Computed values

Task: estimate the r²SCAN+D3(BJ) result for PoCl (space group C2/m, no. 12).
Answer: shortest distance from Po to its first shell of neighbours 2.549 Å and longest distance from Po to its first shell of neighbours 3.697 Å